| Crystal | Symmetry | Method | Remark | Phonon-limited resistivity at 295 K (along a) [μΩ cm] | Phonon-limited resistivity at 295 K (along c) [μΩ cm] | Phonon-limited resistivity at 295 K (averaged over directions) [μΩ cm] |
|---|---|---|---|---|---|---|
| tetragonal MoB | I4₁/amd, No. 141 | r²SCAN + Boltzmann transport | this method missed its lab check | 12.0 | 16.2 | 13.1 |